| crystal | symmetry | case | method | remark | ΔE_sub [eV] |
|---|---|---|---|---|---|
| Zn3S2Se | P6_3mc | Zn-site Cd (next to 3 S and 1 Se), substituted fraction x = 1/24 | PBEsol+D3(BJ) | doubtful: it includes the strain energy of another functional's geometry | 0.44 |